Calculated properties

According to PBE+D3, a (112̄0)-oriented rhombohedral Ga₃Al₂P₂As₃ surface in R3m (8.0-Å-thick slab) (remark: doubtful: it includes the strain energy of another functional's geometry) has a surface energy of 0.9 J/m².
According to DFT (PBE), a (010)-oriented orthorhombic PdNiGe₂ surface in Pmc2₁ (18.0-Å-thick slab) (remark: doubtful: it includes the strain energy of another functional's geometry) has a surface energy of 1.4 J/m².
At the PET-OMat-S (machine-learned potential) level, a (010)-oriented beta-tungsten diphosphide surface (16.7-Å-thick slab) shows a surface energy of 1.2 J/m².
At the PBE+D3 level, the (0001) surface of SnO2 in P3221 (6.4 Å film) (remark: doubtful: it includes the strain energy of another functional's geometry) shows a surface energy of 0.8 J/m².
According to DFT (PBE), a (110)-oriented cubic indium nitride surface (7.0-Å-thick slab) (remark: doubtful: it includes the strain energy of another functional's geometry) has a surface energy of 1.3 J/m².
Experimentally, Bi (phase not stated) has a mean surface energy of 0.55 J/m² (523 K, approximate value). According to DFT (PBEsol), a (112̄0)-oriented rhombohedral bismuth surface in R3̄m (18.1-Å-thick slab) has a surface energy of 0.5 J/m².
According to DFT (PBEsol), a (010)-oriented orthorhombic ordered Hf₀.₅Ti₀.₅Si surface in Pmc2₁ (15.3-Å-thick slab) has a surface energy of 2.6 J/m².
At the LAK level, the (100) surface of KCu3S2 in C2/m (13.2 Å film) (remark: doubtful: it includes the strain energy of another functional's geometry) shows a surface energy of 0.4 J/m².
At the DFT (PBE) level, a (010)-oriented orthorhombic Si₂P₂S surface in Cmc2₁ (6.3-Å-thick slab) (remark: doubtful: it includes the strain energy of another functional's geometry) shows a surface energy of 0.2 J/m².
At the DFT (PBEsol) level, a (010)-oriented orthorhombic Zr₂Ti₂NbN₅ surface in Immm (4.4-Å-thick slab) shows a surface energy of 1.5 J/m².
According to DFT (r2SCAN), a (112̄0)-oriented trigonal MgCdSSe surface in P3m1 (8.3-Å-thick slab) has a surface energy of 0.5 J/m².
At the DFT (r2SCAN) level, a (110)-oriented chalcopyrite zinc silicon phosphide surface in I4̄2d (9.5-Å-thick slab) shows a surface energy of 1.0 J/m².
According to DFT (LDA), a (110)-oriented tetragonal ordered W₀.₂Mo₀.₈ surface in I4/m (4.9-Å-thick slab) has a surface energy of 3.6 J/m².
At the PW91 level, a (112̄0)-oriented θ-tantalum nitride surface in P6̄m2 (7.3-Å-thick slab) (remark: doubtful: it includes the strain energy of another functional's geometry) shows a surface energy of 3.1 J/m².
At the DFT (PBEsol) level, a (100)-oriented chalcostibite copper antimony disulfide surface (12.0-Å-thick slab) shows a surface energy of 0.5 J/m².
At the DFT (PBE) level, a (001)-oriented tetragonal Hf₂TiCN₂ surface in I4/mmm (13.7-Å-thick slab) shows a surface energy of 1.0 J/m².
According to PET-OMAD-S (machine-learned potential), the (100) surface of PtNiGe2 in Pmn21 (5.4 Å film) has a surface energy of 1.5 J/m².
At the PET-OMAD-S (machine-learned potential) level, a (101̄0)-oriented trigonal Sn₃SeTe₂ surface in P3̄m1 (3.8-Å-thick slab) shows a surface energy of 0.5 J/m².
According to DFT (r2SCAN), a (001)-oriented monoclinic Na₂Be₂O₃ surface in P2₁/c (12.3-Å-thick slab) has a surface energy of 0.9 J/m².
At the revPBE level, a (110)-oriented B2 ScCu surface in Pm3̄m (9.2-Å-thick slab) (remark: doubtful: it includes the strain energy of another functional's geometry) shows a surface energy of 1.2 J/m².
At the DFT (r2SCAN) level, a (010)-oriented β-silver telluride surface in P2₁/c (6.6-Å-thick slab) (remark: doubtful: it includes the strain energy of another functional's geometry) shows a surface energy of 0.3 J/m².
At the MACE-MPA-0 (machine-learned potential) level, a (101̄0)-oriented Fe2P-type Pt₂Ge surface in P6̄2m (11.8-Å-thick slab) shows a surface energy of 1.2 J/m².
When Ni (Fm-3m) is measured, the mean surface energy is 1.81 J/m² (at the melting point). According to DFT (PBE), the (001) surface plane of nickel (Ni) (14.1-Å-thick slab) has a surface energy of 2.2 J/m².
At the MACE-MPA-0 (machine-learned potential) level, the (100) surface plane of tetragonal hafnium oxide (HfO₂) in P4₂/nmc (7.2-Å-thick slab) shows a surface energy of 1.0 J/m².